Calculated properties

Calculations on a neutral vacancy on the lanthanum sublattice (V_La) (site 1 of 2) in Ca₃La₃Pd₄ (#5) (30-atom supercell) with optB88-vdW yield a DOS near EF (about ±0.4 eV) of 0.647 states/eV per atom.

Calculations on the neutral hafnium self-interstitial (Hfᵢ) in α-Hf (36-atom supercell) with DFT (r2SCAN) yield a DOS near EF (about ±0.4 eV) of 0.817 states/eV per atom.

With DFT (r2SCAN), we obtain for a substitutional carbon impurity at the oxygen site (C_O) (5-fold site) in Ti₄O₅ (#87) (20% C-doped) a DOS near EF (about ±0.4 eV) of 0.324 states/eV per atom.

Calculations on a neutral vacancy on the iridium sublattice (V_Ir) (site 1 of 5) in Ir₅Co₇ (#25) (48-atom supercell) with r²SCAN+rVV10 yield a DOS near EF (about ±0.4 eV) of 0.899 states/eV per atom, a spin polarisation in the vicinity of the Fermi level of -38.02 %, a net spin magnetisation per cell of 61.09 μB and a largest single-site spin moment (m_max) of 2.065 μB.